* N₂H₄(ads) → NH₂NH(ads) + H(ads) on Mo(110) at a (CH₃)₃CN precoverage of 2.9 nm⁻², 1.75 nm² cell: optB88-vdW//rev-vdW-DF2 (remark: the same calculation in rev-vdW-DF2 missed its lab check on clean surfaces' barriers; any barrier to entering the layer is left out) ETS relative to the gas-phase reactant -0.61 eV